First-principles data

When a surface As atom (bonded to 2 Ga, and to O of the adsorbate; 1.2 Å above the adsorbate-free surface's top heavy atom) beside intact adsorbed O2 on clean (110) surface of GaAs (adsorbate coverage of 0.74 per nm²) is calculated with HSE06 ΔSCF on r2SCAN+rVV10 geometries (remark: its lab check passed, but had no case like this; its calibration, in a metal, may not carry over; a bond of the surface opens), the BE(As 3d5/2) relative to E_vac of the surface prior to adsorption (single-line experimental calibration) is 46.53 eV.

We ran r2SCAN ΔSCF on r2SCAN+rVV10 geometries on an As atom (bonded to 3 H, and to Hf of the surface) of intact adsorbed AsH3 on HfO2(001) (monoclinic, clean surface) (adsorbate coverage of 0.95 per nm²) (remark: its lab check passed, but had no case like this; the surface is metastable, as it has a lower form; its calibration, in a metal, may not carry over) and found that its BE(As 3d5/2) relative to E_vac of the surface prior to adsorption (single-line experimental calibration) is 48.78 eV.